cubic PtCo₃ (Pm3̄m) by GGA-PBEsol -> frequency of the lowest Γ-point optical mode (negative values denote imaginary frequencies) 117.6 cm-1